Simulation summary

formula; case; functional; shortest Sr-S distance [Å]
single Sr atom on suspended single-layer 1H-WS2 with one V_S in the top face; relaxed adsorption geometry, approach from above; r2SCAN+rVV10; 3.24